First-principles data

Q: What does r²SCAN give for TiCoNiAl (F-43m) (remark: metallic, and in good metals electrons carry most of the heat)?
A: The Pugh ratio (K/G) is 1.59, the speed of sound (longitudinal) is 7.12 km s⁻¹, the shear-wave speed cs is 4.16 km s⁻¹, the average sound velocity is 4.62 km s⁻¹, the θ_Debye is 591 K and the lower limit of lattice thermal conductivity is 1.6 W/m-K.